First-principles data

## auric chloride (AuCl3) [P21/c], sheared by +1.5% between the [001] and [010] axes
M08-HX results
E_onset (α = 10 μm⁻¹): 5.466 eV
reflectance at 589 nm: 10.19 %
real refractive index (589 nm): 1.938
optical constant k at λ = 589 nm: 0.000
real refractive index (193 nm): 1.674
optical constant k at λ = 193 nm: 0.976